When Mo on Ca's site in scheelite-type CaMoO4 (I41/a) (in the growth that favours it most) is calculated with r²SCAN with HSE06 band edges (remark: further charges may be stable), the formation energy with Fermi level in mid gap is 1.40 eV.